First-principles data

We ran RPA on Ti2Ag (I4/mmm) (on the r2SCAN structure) and found that its cohesive energy is 4.04 eV per atom.
When Sr2Bi2O5 (Pnma) is calculated with r2SCAN meta-GGA, the cohesive energy is 4.61 eV per atom.